tetragonal AgCa$_{2}$Ni$_{4}$Sb$_{3}$ (No. 115) | r²SCAN | atomic volume: 19.1 Å^3/atom
D019 Fe3Ge (P63/mmc), spins up-down-up-down | DFT-LDA | net magnetization: 0.00 μ_B/atom; vs measured: Fe3Ge (hexagonal, P63/mmc): saturation moment per atom 1.5 μB
orthorhombic AlCoPtTi (No. 51), +1.5% uniaxial strain parallel to [010] | r²SCAN | average DOS within approximately ±0.2 eV of the Fermi level: 0.644 states/eV per atom | total energy per atom referenced to zero strain: 1.250 meV atom⁻¹ | uniaxial tensile stress (negative in compression): 1.766 GPa
rhombohedral RaSSrTe (No. 160) | PET-MAD-S 1.6+D3(BJ) (machine-learned potential) | C44: 28.82 GPa | Hill-averaged Poisson ratio: 0.300 | polycrystalline longitudinal sound velocity: 3.457 km s⁻¹ | transverse wave speed c$_{T}$ in a polycrystalline solid: 1.846 km s⁻¹ | Debye temperature (elastic): 186.1 K
tetragonal NiRu$_{3}$Si$_{5}$W (No. 99) | HSE | theoretical band-gap energy: 0.00 eV
AlSbSe4 (C2/m) | r2SCAN+rVV10 (remark: doubtful: it includes the strain energy of another functional's geometry) | formation enthalpy: -0.44 eV/atom
rhombohedral InSbSe$_{2}$ (No. 160) | HLE17 | theoretical band-gap energy: 0.60 eV
monoclinic C (No. 12), +1% uniaxial strain parallel to [100] | HSE | electron band mass: 0.43 m₀; vs measured: unstrained C (diamond, Fd-3m): electron mass 0.386 m_e (single crystal, conductivity, time-resolved cyclotron resonance)
cubic AuCoRu$_{6}$ (No. 200) | DFT-LDA (remark: doubtful) | net magnetization: 0.00 μ_B/atom
orthorhombic Cs$_{2}$HfNa$_{2}$S$_{4}$ (No. 21) | PET-MAD-S 1.6 (machine-learned potential) | atomic volume: 33.7 Å^3/atom
HgZn3Se4 (P-4m2) | Stillinger-Weber (force field) | compression modulus: 61 GPa
tetragonal BrCN (No. 129), external pressure of 1.5 GPa | PBEsol+D3(BJ) | atomic volume: 18.6 Å^3/atom
tetragonal AlFe$_{2}$Si (No. 123) | GGA-PBEsol | formation enthalpy: -0.56 eV/atom
tetragonal Ag$_{2}$CaS$_{4}$Sn (No. 121) | evGW0@r2SCAN | theoretical band-gap energy: 2.26 eV
monoclinic AgCa$_{2}$MoO$_{6}$ (No. 12) | optB88-vdW | atomic volume: 13.2 Å^3/atom
orthorhombic Al$_{3}$Fe$_{5}$ (No. 71) | PET-OMat-S (machine-learned potential) | formation enthalpy: -0.25 eV/atom
monoclinic O$_{8}$P$_{2}$Pb$_{3}$ (No. 12) | rev-vdW-DF2 (remark: doubtful: it relaxed to a cell whose proportions differ from the given one's by over 8%) | hole effective mass (harmonic mean over directions): 1.765 m₀
rhombohedral Cd$_{3}$MnTe$_{4}$ (No. 160), collinear AFM, moments changing sign from one (10$\bar{1}$0) plane to the next | Hartree-Fock | maximum site-projected spin moment: 4.741 μB
BiHfBa$_2$O$_6$ (P-1, triclinic) | optPBE-vdW | average DOS within approximately ±0.2 eV of the Fermi level: 0.245 states/eV per atom
triclinic HfSi$_{8}$Zr$_{3}$ (No. 2) | r2SCAN+D3(BJ)-ATM | theoretical band-gap energy: 0.00 eV
hexagonal CuIn$_{3}$La$_{3}$Pt$_{2}$ (No. 189) | GGA-PBEsol | lowest optical phonon frequency at Γ (imaginary shown as negative): 72.08 cm^-1
monoclinic CdClSbSe$_{2}$ (No. 12), lattice fixed to that of CdSbS$_{2}$Cl | HSE | mean nearest-neighbour distance: 2.655 Å | avg. 1NN shell distance (Se site): 2.760 Å
orthorhombic Co$_{5}$PtTiW (No. 25) | vdW-DF-cx | average DOS within approximately ±0.2 eV of the Fermi level: 0.900 states/eV per atom
hexagonal Ni$_{3}$PtSi$_{2}$ (No. 187), external pressure of 4.5 GPa | DFT-LDA | average DOS within approximately ±0.2 eV of the Fermi level: 0.545 states/eV per atom